DFT results

[DFT (r2SCAN)] GdKO₁₂P₄ (P2₁): site-projected magnetic moment of Gd = 6.88 μ_B
[DFT (r2SCAN)] Al₄Co₂₅ (I-43m): site-projected magnetic moment of Al = -0.06 μ_B
[DFT (r2SCAN)] BaSr₂Zn₂ (C2/m): site-projected magnetic moment of Ba = 0.08 μ_B
[DFT (r2SCAN)] EuMgCd (P-62m): site-projected magnetic moment of Eu = 6.99 μ_B, site-projected magnetic moment of Mg = 0.03 μ_B
[DFT (r2SCAN)] Fe₂Ni (Immm): site-projected magnetic moment of Fe = 2.97 μ_B, site-projected magnetic moment of Ni = 0.88 μ_B
[DFT (r2SCAN)] CaNi₉Sr₂ (R-3m): site-projected magnetic moment of Sr = -0.05 μ_B, site-projected magnetic moment of Ca = -0.04 μ_B
[r2SCAN+rVV10] LiNa₄Pa₃Te₈ (R-3m): site-projected magnetic moment of Pa = 1.21 μ_B
[r2SCAN+U] MnO₁₆P₄Sb₃ (Pm): site-projected magnetic moment of Mn = 3.62 μ_B